Computed values

4H-SiC(0001), with one H on each top Si atom, after adsorbing 4.1 H per nm², 0.98 nm² cell | HSE06//r2SCAN+rVV10 (remark: a rebuilt layer, which a real surface needn't reach; on the hexagonally stacked one of this polytype's two terraces; r2SCAN+rVV10 missed its lab check on level shifts) | Ev of the slab's upper half relative to E_vac -6.18 eV | lowest empty level of the top half of the slab, measured from vacuum -2.65 eV
one chromium atom on an unsupported, defect-free monolayer of 1T-HfS₂ | rev-vdW-DF2 on r2SCAN+rVV10 geometries (remark: the same calculation in r2SCAN+rVV10 missed its lab check; may not be converged) | saddle-point energy for passing through, measured from the free-atom limit 0.12 eV
bare W(110), surface W atom (bonded to 10 W, and to N of the adsorbate; 0.1 Å above the adsorbate-free surface's top heavy atom; one of 4 alike) beside reacted Ta(NMe2)5 (split into C8H24N4Ta (on W) and C2H6N (on W)), coverage 0.88 per nm² | r2SCAN+rVV10 (remark: other products may be lower) | shortest W–W bond length 2.70 Å | maximum W–W bond length 3.17 Å | W(surface)-N(adsorbate) bond distance 2.24 Å
amorphous InGaZnO4 (cooled at 270 K/ps), O atom (bonded to 1 In and 2 Ga; 2.74 Å from the defect) at interstitial H (charge -1; as H on metal; nearest metals Ga at 1.6 Å, Ga at 2.3 Å, In at 2.5 Å, Ga at 3.0 Å and Ga at 3.2 Å) | HSE06 on r2SCAN geometries (remark: such values missed their lab check; a learned potential made the glass; usually not the lowest form at this charge) | oxygen-17 quadrupolar coupling C_Q 4.27 MHz